Simulation summary

- low-density amorphous InGaZnO₄ (5.53 g/cm³), O atom (bonded to 2 In and 2 Ga; 3.42 Å from the defect) at an O vacancy holding one H (charge -1; as H on metal; the missing O was bonded to 2 In and 1 Ga; nearest metals In at 1.4 Å, In at 2.1 Å, Ga at 2.7 Å, Ga at 3.2 Å and Zn at 3.2 Å): LAK on r2SCAN geometries (remark: such values missed their lab check; a learned potential made the glass; it may ionize in a larger cell; metals trap two of the electrons, and in HSE06 such forms are almost never as stable as charge +1) ¹⁷O C_Q -3.01 MHz